When CrTiNb10Te16 (space group Pm) is calculated with r²SCAN, the B_0 is 53 GPa.
We ran r²SCAN+rVV10 on MgBe3Te4 (space group I-42m) and found that its mass density is 4.68 g/cm^3, its energy relative to the most stable decomposition products is 49 meV per atom and its E_coh is 3.49 eV atom⁻¹.
When Mg3Si4O11 (space group Pmma) is calculated with r²SCAN, the formation energy from the elements is -2.98 eV atom⁻¹.
When NaHf2Ta4Bi2 (space group I4/mmm) is calculated with r²SCAN, the B_0 is 73 GPa.